Computed values

substrate-free ZrO2 film 6 cation layers thick, cut parallel to the (-111) plane of the monoclinic P21/c crystal, bare, doped with 1 Mg for Zr and 1 O vacancy per 44 Å² cell, dopants in the outermost cation layer by r²SCAN on r²SCAN+rVV10 geometries (remark: the same calculation in r2SCAN+rVV10 missed its lab check) => dopant segregation energy referenced to the mid-film site, negative when segregation is favored -1.610 eV per Mg